compound  space group  system  method  remark  result  experimental value
Zr₃S₄Te₂  P3̄m1  +0.5% biaxial strain parallel to (0001)  r2SCAN-L  -  density of electronic states g(E) within roughly 0.2 eV on either side of the Fermi level 0.205 states/eV per atom  -
VMo2W3  P4/mmm  -  r2SCAN+SOC  -  density of electronic states g(E) within roughly 0.2 eV on either side of the Fermi level 0.443 states/eV per atom  -
Nb₅Mo₃  P4/mmm  (100) plane strained biaxially by +2%, remaining dimensions unchanged  r2SCAN+D3(BJ)-ATM  -  density of electronic states g(E) within roughly 0.2 eV on either side of the Fermi level 0.832 states/eV per atom; strain-induced change in total energy 20.68 meV/atom; mean in-plane stress (negative in compression) 9.150 GPa  -
Ti2Rh4Ni2B  I4/mmm  -  DFT (LDA)  -  density of electronic states g(E) within roughly 0.2 eV on either side of the Fermi level 0.651 states/eV per atom  -
MoAlSi  P3₂12  at the lattice parameters of TaAlSi  rSCAN  -  density of electronic states g(E) within roughly 0.2 eV on either side of the Fermi level 0.558 states/eV per atom  -
hexagonal FeGe  -  -  WC  -  density of electronic states g(E) within roughly 0.2 eV on either side of the Fermi level 0.803 states/eV per atom; spin polarization near the Fermi level -44.53 %; maximum spin magnetic moment on a single atom 1.478 μ_B  ordered moment = 1.67 μB (hexagonal, for Fe, 4.2 K)
Ag3Ge  Pm-3m  -  LDA (VWN)  -  density of electronic states g(E) within roughly 0.2 eV on either side of the Fermi level 0.334 states/eV per atom; avg. Fermi velocity v_F 9.985 10⁵ m/s  -
ordered Ca₂Sb₀.₅As₀.₅  P4/mmm  -  AM05  -  density of electronic states g(E) within roughly 0.2 eV on either side of the Fermi level 0.596 states/eV per atom  -
Nb₂Pt  I4/mcm  -  DFT-PBEsol  -  density of electronic states g(E) within roughly 0.2 eV on either side of the Fermi level 0.951 states/eV per atom; G_VRH 89.88 GPa; Hill Young's modulus E_H 238.3 GPa; second-order elastic constant C11 332.9 GPa; second-order elastic constant C12 194.9 GPa; second-order elastic constant C13 136.0 GPa  -
BaPdGa  P6̄m2  -  rSCAN  -  density of electronic states g(E) within roughly 0.2 eV on either side of the Fermi level 0.826 states/eV per atom; avg. Fermi velocity v_F 4.132 10⁵ m/s  -
NbMoSi₄  C2/m  -  AM05  -  density of electronic states g(E) within roughly 0.2 eV on either side of the Fermi level 0.285 states/eV per atom  -
cubic perovskite SrFeO₃  Pm3̄m  -  optB88-vdW  -  density of electronic states g(E) within roughly 0.2 eV on either side of the Fermi level 0.241 states/eV per atom; spin polarization near the Fermi level -33.39 %; maximum spin magnetic moment on a single atom 2.780 μ_B  ordered moment = 2.7 μB (cubic perovskite, for Fe, 77 K, stoichiometric, helical order)
LaAg₃Si₂  Cmmm  at the lattice parameters of LaAg₃Al₂  DFT-PBEsol  -  density of electronic states g(E) within roughly 0.2 eV on either side of the Fermi level 0.377 states/eV per atom; directionally averaged bare plasma frequency 5.228 eV; product of resistivity and electron mean free path, averaged over directions 14.09 10⁻¹⁶ Ω m²  -
LaRh₂B₂O  I4/mmm  strained +1.5% in shear between [110] and [001]  DFT-PBEsol  -  density of electronic states g(E) within roughly 0.2 eV on either side of the Fermi level 0.358 states/eV per atom; strain-induced change in total energy 0.817 meV/atom; shear stress 1.399 GPa  -
Zr2Se  P63/mmc  +1.5% biaxial strain in the (11-20) plane, other dimensions held  DFT-PBEsol  -  density of electronic states g(E) within roughly 0.2 eV on either side of the Fermi level 0.564 states/eV per atom; strain-induced change in total energy 8.451 meV/atom; mean in-plane stress (negative in compression) 4.077 GPa  -
CuGePS  R3m  -  DFT-PBEsol  -  density of electronic states g(E) within roughly 0.2 eV on either side of the Fermi level 0.083 states/eV per atom; G_VRH 40.97 GPa; Hill Young's modulus E_H 106.5 GPa; second-order elastic constant C11 142.7 GPa; second-order elastic constant C12 66.88 GPa; second-order elastic constant C13 49.78 GPa  -
CoAl₂  I4/mmm  -  DFT (LDA)  -  density of electronic states g(E) within roughly 0.2 eV on either side of the Fermi level 0.474 states/eV per atom; avg. Fermi velocity v_F 3.309 10⁵ m/s; G_VRH 74.73 GPa; Hill Young's modulus E_H 194.3 GPa; second-order elastic constant C11 199.2 GPa; second-order elastic constant C12 166.4 GPa  -
Sr₂Ir₂AlSi  P4mm  -1.5% biaxial strain parallel to (001)  DFT (r2SCAN)  -  density of electronic states g(E) within roughly 0.2 eV on either side of the Fermi level 0.567 states/eV per atom; strain-induced change in total energy 6.575 meV/atom; mean in-plane stress (negative in compression) -2.732 GPa  -
SbRh₃  Pm3̄m  (001) plane strained biaxially by +2.4%, remaining dimensions unchanged  PBEsol+SOC  -  density of electronic states g(E) within roughly 0.2 eV on either side of the Fermi level 0.651 states/eV per atom; avg. Fermi velocity v_F 2.979 10⁵ m/s; strain-induced change in total energy 25.62 meV/atom; mean in-plane stress (negative in compression) 10.85 GPa  -
HfZrNbTe₆  P3m1  -1.6% biaxial strain parallel to (0001)  hybrid DFT (HSE06)  -  density of electronic states g(E) within roughly 0.2 eV on either side of the Fermi level 0.364 states/eV per atom  -
Zr₂TaSiC₄  P3m1  (112̄0) plane strained biaxially by +3%, remaining dimensions unchanged  AM05  -  density of electronic states g(E) within roughly 0.2 eV on either side of the Fermi level 0.424 states/eV per atom  -
CaLa2YRu  P4/mmm  -  hybrid DFT (HSE06)  -  density of electronic states g(E) within roughly 0.2 eV on either side of the Fermi level 0.819 states/eV per atom  -
Co₂AlSi₂  P3̄m1  (0001) plane strained biaxially by +3%, remaining dimensions unchanged  MS-PBEl  -  density of electronic states g(E) within roughly 0.2 eV on either side of the Fermi level 0.337 states/eV per atom; strain-induced change in total energy 25.97 meV/atom; mean in-plane stress (negative in compression) 10.77 GPa  -
PbGeSi₃  R3m  at the lattice parameters of SnGeSi₃  hybrid DFT (HSE06)  -  density of electronic states g(E) within roughly 0.2 eV on either side of the Fermi level 0.091 states/eV per atom  -
WMoIrCo  Pmmm  -  DFT (LDA)  -  density of electronic states g(E) within roughly 0.2 eV on either side of the Fermi level 0.551 states/eV per atom; avg. Fermi velocity v_F 5.911 10⁵ m/s  -
YAg₂Al  P6₃/mmc  -  HSEsol+SOC  -  density of electronic states g(E) within roughly 0.2 eV on either side of the Fermi level 0.459 states/eV per atom  -
Ga3AlN2As2  P3m1  -  DFT-PBEsol  -  density of electronic states g(E) within roughly 0.2 eV on either side of the Fermi level 0.124 states/eV per atom  -
Ba₂NiCu  R3m  -  optPBE-vdW  -  density of electronic states g(E) within roughly 0.2 eV on either side of the Fermi level 0.999 states/eV per atom; avg. Fermi velocity v_F 2.703 10⁵ m/s  -
Ir₃Cu  R3̄m  -  MVS  -  density of electronic states g(E) within roughly 0.2 eV on either side of the Fermi level 0.693 states/eV per atom; avg. Fermi velocity v_F 6.130 10⁵ m/s  -
IrPt₃Rh₄  R3̄m  -  r2SCAN+SOC  -  density of electronic states g(E) within roughly 0.2 eV on either side of the Fermi level 1.432 states/eV per atom  -
Pd₅Ag₂Cu  I4/mmm  -  BEEF-vdW  doubtful  density of electronic states g(E) within roughly 0.2 eV on either side of the Fermi level 0.741 states/eV per atom  -
NbW₄Mo  C2/m  under uniaxial strain of +1.5% in the [010] direction  DFT (r2SCAN)  -  density of electronic states g(E) within roughly 0.2 eV on either side of the Fermi level 0.375 states/eV per atom; strain-induced change in total energy 3.734 meV/atom; tension-positive uniaxial stress 4.891 GPa  -